formula	symmetry	theory	calculated band gap [eV]
Ru4Co4Si3Ge	Pm	r2SCAN meta-GGA	0.00